Calculated properties

LiHO (space group Pmc2₁, orthorhombic) was studied in SevenNet-0 (machine-learned potential), where its heat of formation equals -1.57 eV per atom. Experimentally, LiHO (P4/nmm) has a formation enthalpy of -484.93 kJ/mol (298.15 K).